DFT results

Compound, Case, Functional, Remark, Shortest bond length Al-N [Å], Longest bond length Al-N [Å], Bond length Al-F [Å]
AlN (0001) face with adsorbed fluorine (F/top-layer Al atomic ratio = 0.75), "surface Al atom (bonded to 3 N and F; 1.9 Å below the adsorbate-free surface's top heavy atom; one of 2 alike) beside reacted SiCl4 (split into Cl3Si (on F) and Cl (on Al)), coverage = 1.00/nm2", r2SCAN+rVV10, the slab has an unscreened polarization field; other products may be lower, 1.85, 1.86, 1.90